First-principles data

The reaction O-Ta(NMe2)4* + NH3 → O-Ta(NH2)(NMe2)3* + HNMe2 (co-reactant's ligand exchange; following O-H* + Ta(NMe2)5 → O-Ta(NMe2)4* + HNMe2; the grafted Ta is bonded to one O of the surface) on α-cristobalite SiO2(101) with 4.9 single silanols per nm² (1.63 nm² cell) was studied in RPBE//r²SCAN+rVV10 (remark: not checked against measurements), where its adsorption energy before reaction (negative if bound) equals 0.06 eV, its ΔE_rxn from the separated reactants to the separated products equals -0.30 eV, its energy of reaction from isolated reactants to isolated products, at the best site identified equals -0.63 eV, its reaction energy ΔE, separated reactants → adsorbed products (before desorption) equals 0.13 eV and its energy needed to release the adsorbed product into the gas phase equals -0.43 eV. The etch step (*Ge)GeF3 + HF(g) → *GeH + GeF4(g) (HF breaking the last Ge-Ge back bond; once the site has reacted with 2 F2) on F-terminated Ge(110) (one F per surface Ge atom) (1.36 nm² surface cell) was studied in HSE06-D3(BJ)//r²SCAN+rVV10 (remark: not checked against measurements), where its reactant adsorption energy (negative if bound) equals -0.20 eV.